First-principles data

compound	symmetry	method	result
MnTaSi	Amm2	r2SCAN	sizes of spin moments (with spin-orbit coupling, Mn) 2.55 μB
BiNa<sub>5</sub>Te<sub>4</sub>	Immm	HSE06	calculated least direct gap 1.84 eV; calculated band gap with spin-orbit coupling 1.04 eV; calculated least direct gap with spin-orbit coupling 1.38 eV
USc<sub>2</sub>Ra<sub>3</sub>O<sub>9</sub>	P-3m1	r2SCAN	hole mass (in the ab plane) 1.5 m_e; hole mass (along c) 2.3 m_e
Cs<sub>2</sub>TeO<sub>2</sub>F<sub>4</sub>	C2/m	r2SCAN	electrons per atom (filled shells, O 2p) 5.0; band centre from the valence band top (filled shells, O 2p) -0.95 eV; electrons per atom (filled shells, F 2p) 5.6; band centre from the valence band top (filled shells, F 2p) -3.62 eV